First-principles data

Calculations on SrAg4Ge3 (space group P4/mmm, No. 123) with MACE-MPA-0 (machine-learned potential) yield an elastic tensor component C44 of 20.37 GPa, a polycrystalline Poisson's ratio ν (Hill average) of 0.338, a longitudinal sound speed in the polycrystalline material of 3.562 km s⁻¹, a polycrystalline transverse sound velocity of 1.764 km s⁻¹ and a Debye temperature ΘD from the average sound velocity of 211.9 K.
With r2SCAN, we obtain for HgZnO2 (space group R-3m) (-2.4% biaxial strain in the (10-10) plane, other dimensions held) a strain-induced change in total energy of 18.84 meV per atom and an average in-plane normal stress (+ tensile, − compressive) of -9.918 GPa.